Simulation summary

crystal & space group & system & functional & maximum spin magnetic moment on a single atom [μ_B] \\
\hline
Ba2LaNbO6 & P21/c & neutral Ba vacancy, 40-atom cell & r2SCAN & 0.533 \\
RbCrVCl$_{6}$(11-20) & P312 & 12.4 Å film & r²SCAN+rVV10 & 3.167 \\
NaMnSi$_{2}$O$_{6}$ clinopyroxene & - & - & PBEsol & 3.317 \\
SrRuFeO$_{6}$(11-20) & P312 & 5.0 Å film & HLE17 & 3.165 \\